Computed values

Calculations on the reaction Si2H6 → SiH3* + SiH3* (dissociative adsorption) on clean (0001) surface of Ru (surface supercell of 1.01 nm²) with RPBE//r2SCAN+rVV10 (remark: not checked against measurements; other bonds change too) yield a reaction energy (from the separated reactants to the product) of -3.87 eV. With r2SCAN+rVV10//rev-vdW-DF2, we obtain for Mo(CO)3* → Mo(CO)2* + CO* on Mo(321) (remark: this method puts whole depositions too far uphill) a reaction energy (each species adsorbed separately) of -0.15 eV.